With a mean-field microkinetic model on r2SCAN+rVV10//rev-vdW-DF2 (worse than guessing on published processes), we obtain for thermal ALD of Ru on Ru(0001) from Ru(dmpd)2, then CH3CH(CH3)OH (doses: 10 Pa for 2 s then 100 Pa for 10 s, with 5 s purges, dmpd: 2,4-dimethylpentadienyl) (remark: this model missed its lab check; the model has no sink for the precursor's carbon, so any that stays limits growth; no growth of Ru, with solid C favoured; that may be false, as this functional puts deposition too far uphill) a net Ru growth per cycle (100 °C) of 0.00 atoms/nm², a net Ru growth per cycle (200 °C) of 0.00 atoms/nm², a net Ru growth per cycle (300 °C) of 0.00 atoms/nm² and a net Ru growth per cycle (400 °C) of 0.00 atoms/nm².